DFT results

WBi2O6 [#41] by GW (G0W0 from HSE06) => computed electronic band gap 3.75 eV
Ge4TeSe7 [P3m1] by DFT-LDA (remark: doubtful: the cell and its end members may not have kept one structure) => ΔE_mix vs. P-3m1 GeTe2 and P-3m1 GeSe2 16.54 meV atom⁻¹
CoSiP2 [C2] by r2SCAN meta-GGA => average volume per atom 16.4 Å³/atom
Be2Ca3BaN4 [#38] by PET-OMAD-S (machine-learned potential) => G_Hill 30.61 GPa, Young's modulus (Voigt–Reuss–Hill average) 81.05 GPa, frequency of the highest optical mode at Γ in the computed cell 1238 cm-1, ΔE_mix vs. I4/mmm Ba2BeN2 and I4/mmm Ca2BeN2 96.56 meV atom⁻¹, Hill-averaged Poisson ratio 0.324, aggregate compressional wave velocity VP 5.812 km/s